Computed values

At the r2SCAN+D3(BJ) level, H at the O position (HO) in AuOCl (gold oxychloride) (R3̄, no. 148) (1 in 12) shows a total spin moment m_s of the cell of 1 μB and a max. atomic spin moment m_s of 0.220 μB. At the vdW-DF-C09 level, CsVCl₆ (C2/m, no. 12) (remark: doubtful: it relaxed to a cell whose proportions differ from the given one's by over 8%) shows a CBM effective mass of 0.73 m₀. According to r2SCAN, Sc at the Hf position (ScHf) (15-fold site) in Hf₅AlSn₂ (C2/c, no. 15) (1 in 20) has a DOS within ~0.4 eV of E_F of 0.773 states/eV per atom. According to HSE06, Cu at the Pb position (CuPb) in rutile lead(IV) oxide (1 in 8) (remark: doubtful: a missing or small moment may come from starting with too little spin, or none) has a total spin moment m_s of the cell of 0.000 μB and a max. atomic spin moment m_s of 0.000 μB. According to r2SCAN+rVV10+SOC, a vacancy-ordered double perovskite cesium hafnium bromide(111) slab (18.7 Å film) has an E_surf of 0.16 J/m². According to HSE06, CrGaB₂O₆ (R3̄, no. 148) has a calculated maximum bandgap in the neighbourhood of the Fermi energy of 5.050 eV, a calculated occupied-unoccupied gap of 5.050 eV and a max. atomic spin moment m_s of 2.891 μB. At the r2SCAN level, a neutral Si monovacancy (VSi) (6-fold site) in Co₆ZrSi₄ (P6̄m2, no. 187) (33-atom cell) (remark: doubtful) shows a mean outward relaxation of the nearest neighbours around the defect of -0.086 angstrom and a largest host-atom relaxation distance of 0.164 angstrom. At the rVV10 level, Bi at the La position (BiLa) in La₂SnI₂ (R3̄m, no. 166) (1 in 14) shows a ΔE_sub of 1.79 eV. At the r2SCAN+D3(BJ)-ATM level, InGa7Se5S3 (P3m1) shows a calculated maximum bandgap in the neighbourhood of the Fermi energy of 1.470 eV and a calculated occupied-unoccupied gap of 1.470 eV. At the LDA level, a (0001) thin film of Cr₂Mn (about 12 Å thick ({111} on the underlying cubic axes), with W for the outermost Cr) shows a total magnetic moment per atom of 0.13 μB/atom. At the PBEsol level, a neutral Y monovacancy (VY) (next to 4 Cu and 4 Pd) in Y₃PdCu₂ (P4/mmm, no. 123) (24-atom cell, from the pure elements) (remark: doubtful) shows an energy of formation of 2.28 eV. According to HSE06, a scheelite lanthanum niobate(101) slab (4.9 Å film) has a valence band maximum below the vacuum level of 7.71 eV. According to rev-vdW-DF2, an IrCuAl₂(110) slab (Cmme, no. 67) (4.3 Å film) has an E_vac − E_F of 4.97 eV. According to r2SCAN, a neutral Si monovacancy (v_Si) (site 3 of 6) in V₂Co₃NiSi₆ (R3m, no. 160) (36-atom cell) has a DOS within ~0.4 eV of E_F of 0.446 states/eV per atom. According to AM05, a neutral Ag monovacancy (VAg) in Pd₆Ag₂B (Fm3̄m, no. 225) (36-atom cell, from the pure elements) (remark: doubtful: it includes the strain energy of another functional's geometry) has an energy of formation of 1.88 eV. According to optB88-vdW, a Hf₂Zr₂CN(100) slab (Cmmm, no. 65) (15.1 Å film) has an E_vac − E_F of 2.96 eV.